Calculated properties

Formula  Space group  Case  Theory  Remark  Result
half-Heusler LiInGe  F-43m  holes  r²SCAN + spin-orbit coupling  The undoped crystal's own electrons and holes change the coefficient by 10 μV/K or more up to 10¹⁸ per cm³ at 300 K, up to 10¹⁹ at 600 K and up to 10²⁰ at 900 K, and the second set's often at heavier doping and lower temperature too. Those values, of which some even have their sign reversed, hang on the gap, and on giving electrons and holes the same relaxation time. r2SCAN can close a real gap  max. power factor/τ (T = 300 K) 8.5 ×10¹⁰ W/(m K² s); max. power factor/τ (T = 600 K) 28 ×10¹⁰ W/(m K² s); max. power factor/τ (T = 900 K) 52 ×10¹⁰ W/(m K² s)
AgSCN  C2/c  -  r2SCAN meta-GGA  -  vib. free energy (50 K) 73 meV per atom; vib. free energy (100 K) 68 meV per atom; vib. free energy (200 K) 47 meV per atom; vib. free energy (298 K) 18 meV per atom; vib. free energy (600 K) -108 meV per atom; vib. free energy (1000 K) -328 meV per atom
BaCuSeF  P4/nmm  holes  r²SCAN + spin-orbit coupling  -  S (600 K, doping 1e+18 cm⁻³) 672 μV/K; S (600 K, doping 1e+19 cm⁻³) 474 μV/K; S (600 K, doping 1e+20 cm⁻³) 280 μV/K; S (600 K, doping 1e+21 cm⁻³) 104 μV/K
AgAlGeO4  I-4  electrons  r²SCAN + spin-orbit coupling  -  max. power factor/τ (T = 300 K) 2.6 ×10¹⁰ W/(m K² s); max. power factor/τ (T = 600 K) 7.3 ×10¹⁰ W/(m K² s); max. power factor/τ (T = 900 K) 13 ×10¹⁰ W/(m K² s)